Computed values

When the reaction HCl(g) → Cl(surface) + 1/2 H2(g) on initially clean Ag(111) after adsorption of 6.9 Cl atoms per nm² (0.86 nm² supercell) is calculated with RPBE//r²SCAN+rVV10 (remark: r2SCAN+rVV10 missed its lab check), the average ΔE of reaction over the coverage range from zero to the present coverage is -0.12 eV.
When the reaction MoCp2H2 → MoH2(C5H5)* + C5H5* (MoCp2H2 = bis(cyclopentadienyl)dihydridomolybdenum) at a full inhibitor layer of bis(dimethylamino)dimethylsilane (bound by SiMe2(NMe2)2 → SiC4H12N* + C2H6N*; 1.1 per nm²) on bare TiN(100) (1.78 nm² cell, gas at 10 Pa) is calculated with transition-state theory on rev-vdW-DF2//r²SCAN+rVV10 (remark: not checked against measurements; with estimated vibrations), the log10(k_rev/s⁻¹) at 250 °C is -4.2 and the log10 of the reaction probability per surface collision at 250 °C is -24.0.